DFT results

amorphous InZnO_x (In/Zn = 1/3), O atom (neighbours Zn at 1.92 Å (which has 4 O), Zn at 2.04 Å (4 O), Zn at 2.06 Å (5 O), In at 2.20 Å (5 O)), defect-free quenched configuration #3, spectral broadening 1 eV, measured ZnO peak used as the energy calibration standard by LAK with a full core hole on r2SCAN geometries (remark: such values missed their lab check; a learned potential made the glass) => O K-edge absorption onset at a cross section of 0.25 Mb 531.75 eV, O K-edge XAS intensity-weighted average energy (IWAE, 528–548 eV) 538.68 eV, X-ray absorption peak energy E$_p$ (O K edge, 1st of 3 peaks) 534.1 eV, O K-edge XAS peak position (peak 2 of 3) 541.1 eV, O K-edge absorption peak energy (3rd of 3 peaks) 545.4 eV
amorphous InGaZnO_x (In/Ga/Zn molar ratio 10/1/1), O atom (neighbours In at 2.17 Å (which has 6 O), In at 2.23 Å (5 O), In at 2.23 Å (5 O), In at 2.27 Å (6 O)), defect-free quenched configuration #4, spectral broadening 1 eV, measured ZnO peak used as the energy calibration standard by LAK with a full core hole on r2SCAN geometries (remark: such values missed their lab check; a learned potential made the glass) => O K-edge absorption onset at a cross section of 0.25 Mb 530.93 eV, O K-edge XAS intensity-weighted average energy (IWAE, 528–548 eV) 538.29 eV, X-ray absorption peak energy E$_p$ (O K edge, 1st of 2 peaks) 532.7 eV, O K-edge XAS peak position (peak 2 of 2) 538.2 eV
amorphous InGaZnO_x (In/Ga/Zn molar ratio 1/1/4), O atom (neighbours Ga at 1.94 Å (which has 5 O), Zn at 2.00 Å (4 O), Zn at 2.11 Å (5 O), In at 2.11 Å (5 O)), defect-free quenched configuration #1, spectral broadening 1 eV, measured ZnO peak used as the energy calibration standard by r2SCAN with half a core hole (remark: such values missed their lab check; a learned potential made the glass) => O K-edge absorption onset at a cross section of 0.25 Mb 531.73 eV, O K-edge XAS intensity-weighted average energy (IWAE, 528–548 eV) 539.00 eV, X-ray absorption peak energy E$_p$ (O K edge, 1st of 2 peaks) 535.6 eV, O K-edge XAS peak position (peak 2 of 2) 538.4 eV
amorphous InGaZnO_x (In/Ga/Zn molar ratio 2/1/1), O atom (neighbours Ga at 1.80 Å (which has 4 O), Ga at 1.81 Å (4 O), In at 2.60 Å (6 O)), defect-free quenched configuration #2, spectral broadening 1 eV, measured ZnO peak used as the energy calibration standard by LAK with a full core hole on r2SCAN geometries (remark: such values missed their lab check; a learned potential made the glass) => O K-edge absorption onset at a cross section of 0.25 Mb 531.95 eV, O K-edge XAS intensity-weighted average energy (IWAE, 528–548 eV) 538.75 eV, X-ray absorption peak energy E$_p$ (O K edge, 1st of 3 peaks) 535.3 eV, O K-edge XAS peak position (peak 2 of 3) 538.0 eV, O K-edge absorption peak energy (3rd of 3 peaks) 545.3 eV